{"compound": "VAsO₂Br", "space_group": "P2₁/m", "method": "r2SCAN+U", "hole mass (along b) [m_e]": 2.9, "hole mass (along [101]) [m_e]": 4.4, "hole mass (at 10° from [10−1]) [m_e]": 24}
{"compound": "Mg3In2S6", "space_group": "P3m1", "method": "r2SCAN+rVV10", "hole mass (in the ab plane) [m_e]": 2.1, "hole mass (along c) [m_e]": 18}